monoclinic InCuSr (C2/m) / r²SCAN / abs. cross section per particle volume (small sphere in water, 400–700 nm): 26 μm²/μm³ / abs. cross section per particle volume (small sphere in water, 700–1350 nm): 5.1 μm²/μm³
tetragonal Al$_2$TaSc (P4/mmm) / r²SCAN / abs. cross section per particle volume (small sphere in water, 400–700 nm): 14 μm²/μm³ / abs. cross section per particle volume (small sphere in water, 700–1350 nm): 6.0 μm²/μm³